Computed values

GGA-PBEsol predicts that atomic hydrogen adsorbed on the (100) surface of cubic Cu (space group Fm-3m, no. 225) (H adsorbed at the step and coordinated to 2 Cu at its edge and 1 Cu at its base, on unreconstructed stepped (9 -1 1) with 11.4 Å terraces and steps parallel to [011], one H every 7.6 Å along the step) (remark: converged only to about 0.04 eV) has a change in work function (Φ − Φ_clean) of 0.02 eV.